HfTi2N2 [Immm]
functional: HISS+SOC
cell volume per atom: 12 Å³ per atom

Cd2AsI [I-42d, tetragonal], at 1 GPa
functional: r²SCAN
cell volume per atom: 33 Å³ per atom

Ca4SeS2Te [Pmmm, orthorhombic]
functional: HSE
cell volume per atom: 26 Å³ per atom

MgYIr2Ga2 [P-3m1, trigonal], (0001) biaxial strain, ε = -2%
functional: MACE-MPA-0 (machine-learned potential)
cell volume per atom: 18 Å³ per atom

In2Ga3P2As3 [Imm2], -2% biaxial strain in the (001) plane
functional: GGA-PBEsol
cell volume per atom: 23 Å³ per atom

CaLaPt4 [Immm]
functional: HSE
cell volume per atom: 22 Å³ per atom

Zr8AgAuIn2 [C2/m, monoclinic]
functional: PET-MAD-S 1.6 (machine-learned potential)
cell volume per atom: 22 Å³ per atom

Sr5CaSn2O2 [I4/mmm, tetragonal]
functional: GGA-PBEsol
cell volume per atom: 26 Å³ per atom